With r2SCAN molecular dynamics, we obtain for the recoil ejection of O from the surface of pristine rutile TiO2(110) (single recoil event of 8.89 eV, outermost O knocked outward at 0° to the surface normal, 2 O-Ti bonds to the substrate, 1.15 nm² supercell at 0 K) a maximum restoring force on the O atom of 6.32 eV/Å, a displacement of O along the outward surface normal at the maximum restoring force of 0.71 Å, a polar angle of the outgoing velocity as the O comes free of 1 degrees, a kinetic energy of the outgoing oxygen atom transverse to the surface normal as it comes free of 0.00 eV, a slab KE as O clears the surface of 1.04 eV and a max atomic displacement (slab atoms, at the time of O escape) of 0.29 Å. With r2SCAN molecular dynamics, we obtain for the recoil ejection of O from the surface of aluminum (110) (clean starting surface, added oxygen coverage 4.4 nm⁻²) (single recoil event of 10.63 eV, outermost O knocked outward at 0° to the surface normal, 2 O-Al bonds to the substrate, 0.90 nm² supercell at 0 K) a maximum restoring force on the O atom of 5.91 eV/Å, a displacement of O along the outward surface normal at the maximum restoring force of 0.89 Å, a polar angle of the outgoing velocity as the O comes free of 34 degrees, a kinetic energy of the outgoing oxygen atom transverse to the surface normal as it comes free of 0.17 eV, a slab KE as O clears the surface of 0.40 eV and a max atomic displacement (slab atoms, at the time of O escape) of 1.44 Å.